formula	space group	functional	remark	θD from elastic constants [K]
YAuSi	#62	DFT-PBEsol	-	308.6
ZrSnGeSiO8	Pm	MACE-MPA-0 (machine-learned potential)	-	664.2
Ba2LaAu	#99	DFT-PBEsol	-	125.9
Ag8CuSn2	#12	PET-OMat-S (machine-learned potential)	-	160.2
InSnO2	C2/m	DFT-r2SCAN	-	351.6
Cu2Al2STe3	#5	DFT-r2SCAN	-	276.8
Ba2HfSe4	#139	DFT-PBEsol	-	219.7
ZrSbSe	Immm	DFT-PBEsol	-	318.2
RuRhNi2	#119	DFT-PBEsol	-	515.2
Cs2ZnSnSe4	#121	DFT-PBEsol	-	158.7
Ag2Sn2SiGeSe8	#5	MACE-MPA-0 (machine-learned potential)	-	98.70
CsCrSe2	R-3m	DFT-PBEsol	-	253.4
RuRh2Pt	#119	DFT-PBEsol	-	475.1
B2Al3N5	#44	DFT-PBEsol	-	1117
ordered MgSe0.5S0.5	#42	DFT-r2SCAN	-	219.7
CaMg2Tl4Al2	C2/m	MACE-MPA-0 (machine-learned potential)	-	116.8
Ti3V2N4	C2/m	DFT-PBEsol	-	827.1
Ba4PtP	#15	DFT-PBEsol	-	121.6
Ti5C2N3	#71	DFT-PBEsol	-	973.7
Cs2WOBrCl4	#107	PET-MAD-S 1.6 (machine-learned potential)	-	137.5
Cs2NiCl5	#107	DFT-r2SCAN	-	143.2
Co12CuPd3	#187	PET-OMat-S (machine-learned potential)	-	418.7
Au9Sn	#12	DFT-PBEsol	-	126.8
CoNiAs	#62	DFT-PBEsol	-	379.1
La2AgF8	C2/m	DFT-PBEsol	-	256.2
Cr2Co3Ir3	Fmmm	MACE-MPA-0 (machine-learned potential)	-	485.2
ZrPt4HgAu3	#42	MACE-MPA-0 (machine-learned potential)	-	199.8
TiSnSi2O8	#47	rigid-ion Morse (force field)	-	693.1
SrLaGa2	#11	DFT-PBEsol	-	216.3
NiPtO3	#148	DFT-PBEsol	not the ground state	423.2
SrLaBiZrO6	#146	DFT-r2SCAN	doubtful: two programs disagree under PBEsol	319.3
SrAu2SnSeS3	P1	PET-MAD-S 1.6 (machine-learned potential)	-	134.9